First-principles data

We ran DFT (r2SCAN) on SrPdPt (Imma) and found that its formation energy from the elements is -0.81 eV atom⁻¹.